Computed values

Task: estimate the HSE result for a lead atom occupying a vanadium lattice site in V2Ti3ZrC6 [C2/m] (site fraction 1/6).
Answer: substitution energy 8.5 eV

Q: What does r²SCAN give for a nickel atom occupying a palladium lattice site in Cu2PdHf2 [P4/mbm] (site fraction 1/6)?
A: The substitution energy is 1.1 eV.

Q: What does rVV10 give for a phosphorus atom occupying a tellurium lattice site (site 2 of 3) in ordered Sb2Se1.5Te1.5 [Cm] (site fraction 1/9)?
A: The substitution energy is 0.9 eV.

Task: estimate the vdW-DF2 result for a zinc atom occupying a germanium lattice site (4-fold site) in germanium(IV) nitride (Ge3N4) [I4_1/amd] (site fraction 1/12).
Answer: substitution energy 1.9 eV